Simulation summary

[r²SCAN] Mg3Ni20B6 (magnesium nickel boride) in Fm-3m: K0 = 215 GPa
[Meep, on r2SCAN+rVV10 with the gap of G0W0@r2SCAN] InSb3O6 in C2, gap: G0W0, wavelength: 193, period: 100, width: 30, height: 150: wire-grid polarizer extinction ratio at 193 nm = 39.4 dB, transmission of the wire grid at 193 nm = 26 %
[r2SCAN+U] NbVO4 (niobium vanadium oxide) in I41md: mass density = 5.19 g/cc, formation energy ΔEcp relative to the most competing phases = 5 meV/atom
[HSE] Ag2PdPtS4 (silver palladium platinum sulfide) in P2/m: computed lowest direct bandgap = 1.44 eV, mass density = 6.68 g/cc
[r²SCAN] Lu-Au-Bi compound Lu3Au3Bi4 in I-43d: mean linear thermal expansion coefficient at 300 K within the full quasi-harmonic approximation (r2SCAN) = 17.1 10⁻⁶/K, r²SCAN fraction of the positive part of CTE(300 K) compensated by modes with γi < 0 = 0.00 %
[r²SCAN] ScTi3N3 in Cm: mean atomic volume = 11.4 A^3/atom
[r²SCAN] Ho5YN4 (holmium yttrium nitride) in P-3m1: ΔHf = -1.60 eV/atom
[r2SCAN+rVV10] Mg2InSbTe2 in P63mc: K0 = 41 GPa
[r2SCAN+U] CaCoTi2O6 in R3: ΔHf = -2.93 eV/atom
[r²SCAN] rock-salt TiC in Fm-3m: K0 = 264 GPa [experiment: bulk modulus 242 GPa (NaCl structure, from elastic constants)]
[r²SCAN] Mg2GeSe4 in Pnma: mass density = 4.33 g/cc, formation energy ΔEcp relative to the most competing phases = -14 meV/atom, E_coh = 3.48 eV/atom
[r²SCAN] Ag2AsS3 in Cm: net magnetic moment μ = 0.00 μB/atom
[r2SCAN+rVV10] Ba3Sn2O5S2 in I4/mmm: ΔHf = -2.35 eV/atom
[r²SCAN] Ta5Ga3C (tantalum gallium carbide) in P63/mcm: mean atomic volume = 15.1 A^3/atom
[r²SCAN] VOF4 in P21/m: net magnetic moment μ = 0.00 μB/atom
[HSE] AuSbS2 in C2/c: computed lowest direct bandgap = 2.10 eV, computed band-gap energy (incl. SOC) = 2.01 eV
[r²SCAN] PbO2 (lead oxide) in I4/m: mass density = 7.49 g/cc, formation energy ΔEcp relative to the most competing phases = 76 meV/atom, E_coh = 3.72 eV/atom [experiment: PbO2 (P42/mnm): cohesive energy 3.34 eV per atom (heats of formation); PbO2 (phase not stated): density 9375 kg/m³ (tetragonal)]
[r2SCAN+rVV10] Nb2OTe4Cl10 in P-1: K0 = 19 GPa
[Boltzmann equation in PET-MAD, on a structure that the potential relaxed and DFT didn't] Na3TeF in Pm-3m, temperature: 300: coherence (tunnelling) conductivity normalised to total κL at 300 K (BTE, MLIP force constants) = 7.00 %, 4ph share of the total scattering rate of heat-carrying phonons at 300 K (phonon BTE with an ML potential) = 19.0 %, Λ50 at 300 K (phonon BTE, MLIP) = 7.7 nm, phonon thermal conductivity along a at 300 K from the BTE with MLIP force constants = 2.69 W m⁻¹ K⁻¹, lattice thermal conductivity along the b axis at 300 K from the Boltzmann transport equation with a machine-learning potential = 2.69 W m⁻¹ K⁻¹, κL,c(300 K) from MLIP + phonon BTE = 2.69 W m⁻¹ K⁻¹
[DD-r2SCANH with spin-orbit coupling] zircon-type TaBO4: computed energy band gap = 5.96 eV
[r²SCAN] Cd3SiP2S2 in P-4m2: K0 = 70 GPa
[r2SCAN, from the optical spectrum] SrSc4O6 (strontium scandium oxide) in Cmcm: intraband plasma energy ħω_p = 2.72 eV
[r²SCAN] Li2SiN4S in I-4: K0 = 137 GPa
[optB86b-vdW] CsCu4S3 in P4/mmm: ΔHf = -0.47 eV/atom